At the r²SCAN level, NaTh₂N₃ (space group P6₃/mmc) shows a shear elastic modulus of 23 GPa and an elastic modulus (E) of 64 GPa. According to r²SCAN, YScO3 (space group Pnma) has a shear elastic modulus of 89 GPa and an elastic modulus (E) of 230 GPa. At the r²SCAN level, Hf₂SnO₅ (space group P2₁/c) shows a shear elastic modulus of 57 GPa and an elastic modulus (E) of 139 GPa. At the r²SCAN+rVV10 level, dhcp Au shows a shear elastic modulus of 21 GPa and an elastic modulus (E) of 62 GPa. In experiments on Au (cubic), the shear modulus is 27.6 GPa (298 K, isotropic average). In experiments on Au (fcc, Fm-3m), the Young's modulus is 78 GPa. At the r²SCAN level, LiAl5O2N4 (space group P2/m) shows a shear elastic modulus of 96 GPa and an elastic modulus (E) of 240 GPa. According to r²SCAN, Bi3AsO6 (space group P-1) has a shear elastic modulus of 16 GPa and an elastic modulus (E) of 40 GPa. According to r²SCAN+rVV10, YScSb (space group P4/nmm) has a shear elastic modulus of 48 GPa and an elastic modulus (E) of 119 GPa. At the r²SCAN level, Tl₂WO₆ (space group P2₁/c) shows a shear elastic modulus of 39 GPa and an elastic modulus (E) of 105 GPa. At the r²SCAN level, Sc₆Rh₈Pb₃ (space group P3m1) shows a shear elastic modulus of 63 GPa and an elastic modulus (E) of 164 GPa. At the LDA level, Sc3Hf2TiC4 (space group P-3m1) shows a shear elastic modulus of 95 GPa and an elastic modulus (E) of 231 GPa. According to PBEsol, Sr2ThSi4O12 (space group P4/nbm) has a shear elastic modulus of 59 GPa and an elastic modulus (E) of 152 GPa. According to r²SCAN+rVV10, LiSr₂BiTe (space group P6₃/mmc) has a shear elastic modulus of 26 GPa and an elastic modulus (E) of 61 GPa. At the r²SCAN level, Ba3MgAs2F2 (space group P-1) shows a shear elastic modulus of 17 GPa and an elastic modulus (E) of 45 GPa. At the r²SCAN level, YRhO3 (space group Pnma) shows a shear elastic modulus of 78 GPa and an elastic modulus (E) of 207 GPa. At the r²SCAN+rVV10 level, BeSi₄Te (space group P3m1) shows a shear elastic modulus of 57 GPa and an elastic modulus (E) of 139 GPa. According to r²SCAN+D4, U₃V₂O₁₁(SeO₄)₃ (space group C2) has a shear elastic modulus of 16 GPa and an elastic modulus (E) of 39 GPa. At the r²SCAN level, K2InCr2HfSe8 (space group C2/m) shows a shear elastic modulus of 15 GPa and an elastic modulus (E) of 38 GPa. At the r²SCAN level, GdIr₃Sn₂ (space group P6mm) shows a shear elastic modulus of 78 GPa and an elastic modulus (E) of 199 GPa. According to r²SCAN+rVV10, Ga₃SnTe₄ (space group C2/m) has a shear elastic modulus of 11 GPa and an elastic modulus (E) of 28 GPa. According to r²SCAN, NaIr5Zn2Al2As (space group P4/nmm) has a shear elastic modulus of 62 GPa and an elastic modulus (E) of 158 GPa. According to r²SCAN, Pd4B (space group C2/c) has a shear elastic modulus of 38 GPa and an elastic modulus (E) of 106 GPa. According to PBEsol, ordered NbPtIn₀.₇₅Ga₀.₂₅ (space group P-43m) has a shear elastic modulus of 68 GPa and an elastic modulus (E) of 179 GPa. According to r²SCAN, IrBe (space group Pm-3m) has a shear elastic modulus of 143 GPa and an elastic modulus (E) of 366 GPa. At the r²SCAN level, YBiSc2(BO3)4 (space group P-1) shows a shear elastic modulus of 67 GPa and an elastic modulus (E) of 175 GPa.